First-principles data

Q: What does r²SCAN+rVV10 give for a-Si<sub>0.93</sub>Mg<sub>0.07</sub>O<sub>x</sub>N<sub>y</sub> (N/(N+O) = 0.82) (remark: a learned potential made the glass; this method failed its lab check; its conductivities tend to be low)?
A: The Allen-Feldman thermal conductivity at 300 K is 1.31 W/(m K) and the thermal diffusivity at 300 K is 0.635 mm²/s.

Q: What does r²SCAN+rVV10 give for amorphous As30Ge24Te26Se20 (remark: a learned potential made the glass; this method failed its lab check; its conductivities tend to be low)?
A: The Allen-Feldman thermal conductivity at 300 K is 0.146 W/(m K) and the thermal diffusivity at 300 K is 0.111 mm²/s.

Task: estimate the r²SCAN+rVV10 result for a-As<sub>5</sub>S<sub>35</sub>Si<sub>10</sub>Te<sub>50</sub> (remark: a learned potential made the glass; the alloy has partly unmixed; this method failed its lab check; its conductivities tend to be low).
Answer: Allen-Feldman thermal conductivity at 300 K 0.137 W/(m K) and thermal diffusivity at 300 K 0.115 mm²/s

Task: estimate the r²SCAN+rVV10 result for a-Ta<sub>2</sub>O<sub>5</sub>-Nb<sub>2</sub>O<sub>5</sub>-ZrO<sub>2</sub>-Ga<sub>2</sub>O<sub>3</sub> (20 mol% Nb<sub>2</sub>O<sub>5</sub>, 18.2 mol% ZrO<sub>2</sub> and 8.2 mol% Ga<sub>2</sub>O<sub>3</sub>, balance Ta<sub>2</sub>O<sub>5</sub>) (remark: a learned potential made the glass; this method failed its lab check; its conductivities tend to be low).
Answer: Allen-Feldman thermal conductivity at 300 K 0.711 W/(m K) and thermal diffusivity at 300 K 0.324 mm²/s

Q: What does r²SCAN+rVV10 give for a-Nb<sub>2</sub>O<sub>5</sub>-Bi<sub>2</sub>O<sub>3</sub> (29 mol% Bi<sub>2</sub>O<sub>3</sub>, balance Nb<sub>2</sub>O<sub>5</sub>) (remark: a learned potential made the glass; this method failed its lab check; its conductivities tend to be low)?
A: The Allen-Feldman thermal conductivity at 300 K is 0.641 W/(m K) and the thermal diffusivity at 300 K is 0.307 mm²/s.

Task: estimate the r²SCAN+rVV10 result for a-In<sub>2</sub>O<sub>3</sub>-SnO<sub>2</sub>-MgO (36.4 mol% MgO and 21.2 mol% In<sub>2</sub>O<sub>3</sub>, balance SnO<sub>2</sub>) (remark: a learned potential made the glass; this method failed its lab check; its conductivities tend to be low).
Answer: Allen-Feldman thermal conductivity at 300 K 0.820 W/(m K) and thermal diffusivity at 300 K 0.325 mm²/s

Task: estimate the r²SCAN+rVV10 result for a-Ta<sub>0.8</sub>Pb<sub>0.2</sub>O<sub>2.2</sub> (remark: a learned potential made the glass; this method failed its lab check; its conductivities tend to be low).
Answer: Allen-Feldman thermal conductivity at 300 K 0.580 W/(m K) and thermal diffusivity at 300 K 0.274 mm²/s

Q: What does r²SCAN+rVV10 give for amorphous Si56La30Ti14 oxide (remark: a learned potential made the glass; this method failed its lab check; its conductivities tend to be low)?
A: The Allen-Feldman thermal conductivity at 300 K is 0.692 W/(m K) and the thermal diffusivity at 300 K is 0.342 mm²/s.

Task: estimate the r²SCAN+rVV10 result for a-Ge<sub>7</sub>Sb<sub>35</sub>Se<sub>58</sub> (remark: a learned potential made the glass; this method failed its lab check; its conductivities tend to be low).
Answer: Allen-Feldman thermal conductivity at 300 K 0.163 W/(m K) and thermal diffusivity at 300 K 0.126 mm²/s

Task: estimate the r²SCAN+rVV10 result for amorphous C52H37Si11 at 1.723 g/cm³ (remark: a learned potential made the glass; this method failed its lab check; its conductivities tend to be low).
Answer: Allen-Feldman thermal conductivity at 300 K 0.697 W/(m K) and thermal diffusivity at 300 K 0.418 mm²/s

Q: What does r²SCAN+rVV10 give for a-La<sub>2</sub>O<sub>3</sub>-SiO<sub>2</sub>-Al<sub>2</sub>O<sub>3</sub> (41.3 mol% SiO<sub>2</sub> and 16.7 mol% Al<sub>2</sub>O<sub>3</sub>, balance La<sub>2</sub>O<sub>3</sub>) (remark: a learned potential made the glass; this method failed its lab check; its conductivities tend to be low)?
A: The Allen-Feldman thermal conductivity at 300 K is 0.679 W/(m K) and the thermal diffusivity at 300 K is 0.326 mm²/s.

Task: estimate the r²SCAN+rVV10 result for amorphous Al50Hf50 oxynitride with 18% N (remark: a learned potential made the glass; this method failed its lab check; its conductivities tend to be low).
Answer: Allen-Feldman thermal conductivity at 300 K 0.838 W/(m K) and thermal diffusivity at 300 K 0.342 mm²/s

Q: What does r²SCAN+rVV10 give for a-Ge<sub>21</sub>Sb<sub>39</sub>Se<sub>40</sub> (remark: a learned potential made the glass; this method failed its lab check; its conductivities tend to be low)?
A: The Allen-Feldman thermal conductivity at 300 K is 0.161 W/(m K) and the thermal diffusivity at 300 K is 0.118 mm²/s.

Task: estimate the r²SCAN+rVV10 result for a-Si<sub>0.1</sub>B<sub>0.35</sub>C<sub>0.55</sub> (mass density 2.907 g cm⁻³) (remark: a learned potential made the glass; this method failed its lab check; its conductivities tend to be low).
Answer: Allen-Feldman thermal conductivity at 300 K 1.67 W/(m K) and thermal diffusivity at 300 K 0.689 mm²/s

Q: What does r²SCAN+rVV10 give for a-ZrO<sub>2</sub>-TiO<sub>2</sub>-Bi<sub>2</sub>O<sub>3</sub> (36.1 mol% TiO<sub>2</sub> and 9.3 mol% Bi<sub>2</sub>O<sub>3</sub>, balance ZrO<sub>2</sub>) (remark: a learned potential made the glass; this method failed its lab check; its conductivities tend to be low)?
A: The Allen-Feldman thermal conductivity at 300 K is 0.922 W/(m K) and the thermal diffusivity at 300 K is 0.372 mm²/s.

Q: What does r²SCAN+rVV10 give for a-Al<sub>2</sub>O<sub>3</sub>-HfO<sub>2</sub> (36.1 mol% Al<sub>2</sub>O<sub>3</sub>, balance HfO<sub>2</sub>) (remark: a learned potential made the glass; this method failed its lab check; its conductivities tend to be low)?
A: The Allen-Feldman thermal conductivity at 300 K is 0.913 W/(m K) and the thermal diffusivity at 300 K is 0.361 mm²/s.

Task: estimate the r²SCAN+rVV10 result for a-HfO<sub>2</sub>-Y<sub>2</sub>O<sub>3</sub>-TiO<sub>2</sub> (25.5 mol% TiO<sub>2</sub> and 21.2 mol% Y<sub>2</sub>O<sub>3</sub>, balance HfO<sub>2</sub>) (remark: a learned potential made the glass; this method failed its lab check; its conductivities tend to be low).
Answer: Allen-Feldman thermal conductivity at 300 K 0.866 W/(m K) and thermal diffusivity at 300 K 0.344 mm²/s

Q: What does r²SCAN+rVV10 give for a-Si<sub>0.78</sub>P<sub>0.22</sub>O<sub>2.11</sub> (remark: a learned potential made the glass; this method failed its lab check; its conductivities tend to be low)?
A: The Allen-Feldman thermal conductivity at 300 K is 0.890 W/(m K) and the thermal diffusivity at 300 K is 0.523 mm²/s.

Q: What does r²SCAN+rVV10 give for a-SiO<sub>2</sub>-Al<sub>2</sub>O<sub>3</sub>-TiO<sub>2</sub>-B<sub>2</sub>O<sub>3</sub> (13.5 mol% TiO<sub>2</sub>, 7.9 mol% Al<sub>2</sub>O<sub>3</sub> and 4.5 mol% B<sub>2</sub>O<sub>3</sub>, balance SiO<sub>2</sub>) (remark: a learned potential made the glass; this method failed its lab check; its conductivities tend to be low)?
A: The Allen-Feldman thermal conductivity at 300 K is 0.885 W/(m K) and the thermal diffusivity at 300 K is 0.484 mm²/s.

Q: What does r²SCAN+rVV10 give for a-Ge<sub>39</sub>Sb<sub>28</sub>Se<sub>20</sub>Te<sub>13</sub> (remark: a learned potential made the glass; this method failed its lab check; its conductivities tend to be low)?
A: The Allen-Feldman thermal conductivity at 300 K is 0.165 W/(m K) and the thermal diffusivity at 300 K is 0.121 mm²/s.

Q: What does r²SCAN+rVV10 give for a-Hf<sub>0.7</sub>Sc<sub>0.18</sub>Al<sub>0.12</sub>O<sub>x</sub>N<sub>y</sub> (N/(N+O) = 0.5) (remark: a learned potential made the glass; this method failed its lab check; its conductivities tend to be low)?
A: The Allen-Feldman thermal conductivity at 300 K is 0.803 W/(m K) and the thermal diffusivity at 300 K is 0.327 mm²/s.

Q: What does r²SCAN+rVV10 give for a-Al<sub>2</sub>O<sub>3</sub>-GeO<sub>2</sub> (33.3 mol% Al<sub>2</sub>O<sub>3</sub>, balance GeO<sub>2</sub>) (remark: a learned potential made the glass; this method failed its lab check; its conductivities tend to be low)?
A: The Allen-Feldman thermal conductivity at 300 K is 0.892 W/(m K) and the thermal diffusivity at 300 K is 0.390 mm²/s.

Q: What does r²SCAN+rVV10 give for a-In<sub>0.65</sub>Sn<sub>0.35</sub>O<sub>1.675</sub> (remark: a learned potential made the glass; this method failed its lab check; its conductivities tend to be low)?
A: The Allen-Feldman thermal conductivity at 300 K is 0.778 W/(m K) and the thermal diffusivity at 300 K is 0.318 mm²/s.

Q: What does r²SCAN+rVV10 give for amorphous Ta58Y31Hf11 oxide (remark: a learned potential made the glass; this method failed its lab check; its conductivities tend to be low)?
A: The Allen-Feldman thermal conductivity at 300 K is 0.787 W/(m K) and the thermal diffusivity at 300 K is 0.335 mm²/s.

Q: What does r²SCAN+rVV10 give for a-Si<sub>0.49</sub>C<sub>0.4</sub>N<sub>0.11</sub> (mass density 2.613 g cm⁻³) (remark: a learned potential made the glass; the glass is under strong stress; this method failed its lab check; its conductivities tend to be low)?
A: The Allen-Feldman thermal conductivity at 300 K is 1.27 W/(m K) and the thermal diffusivity at 300 K is 0.637 mm²/s.

Task: estimate the r²SCAN+rVV10 result for a-Si<sub>0.78</sub>Al<sub>0.22</sub>O<sub>x</sub>N<sub>y</sub> (N/(N+O) = 0.68) (remark: a learned potential made the glass; this method failed its lab check; its conductivities tend to be low).
Answer: Allen-Feldman thermal conductivity at 300 K 1.29 W/(m K) and thermal diffusivity at 300 K 0.617 mm²/s

Q: What does r²SCAN+rVV10 give for amorphous Ge50In20Te30 (remark: a learned potential made the glass; this method failed its lab check; its conductivities tend to be low)?
A: The Allen-Feldman thermal conductivity at 300 K is 0.202 W/(m K) and the thermal diffusivity at 300 K is 0.143 mm²/s.

Q: What does r²SCAN+rVV10 give for (SiO2)0.866(K2O)0.07(TiO2)0.064 glass (remark: a learned potential made the glass; the cells have voids; this method failed its lab check; its conductivities tend to be low)?
A: The Allen-Feldman thermal conductivity at 300 K is 0.823 W/(m K) and the thermal diffusivity at 300 K is 0.490 mm²/s.

Task: estimate the r²SCAN+rVV10 result for amorphous Zn42Ga30Sn14W14 oxide (remark: a learned potential made the glass; this method failed its lab check; its conductivities tend to be low).
Answer: Allen-Feldman thermal conductivity at 300 K 0.707 W/(m K) and thermal diffusivity at 300 K 0.282 mm²/s

Q: What does r²SCAN+rVV10 give for a-SiO<sub>2</sub>-BaO (36 mol% BaO, balance SiO<sub>2</sub>) (remark: a learned potential made the glass; this method failed its lab check; its conductivities tend to be low)?
A: The Allen-Feldman thermal conductivity at 300 K is 0.534 W/(m K) and the thermal diffusivity at 300 K is 0.300 mm²/s.

Task: estimate the r²SCAN+rVV10 result for a-As<sub>37</sub>S<sub>39</sub>Se<sub>24</sub> (remark: a learned potential made the glass; this method failed its lab check; its conductivities tend to be low).
Answer: Allen-Feldman thermal conductivity at 300 K 0.157 W/(m K) and thermal diffusivity at 300 K 0.114 mm²/s

Task: estimate the r²SCAN+rVV10 result for a-HfO<sub>2</sub>-ZrO<sub>2</sub>-La<sub>2</sub>O<sub>3</sub>-TiO<sub>2</sub> (32.4 mol% ZrO<sub>2</sub>, 21.2 mol% TiO<sub>2</sub> and 11.7 mol% La<sub>2</sub>O<sub>3</sub>, balance HfO<sub>2</sub>) (remark: a learned potential made the glass; this method failed its lab check; its conductivities tend to be low).
Answer: Allen-Feldman thermal conductivity at 300 K 0.848 W/(m K) and thermal diffusivity at 300 K 0.347 mm²/s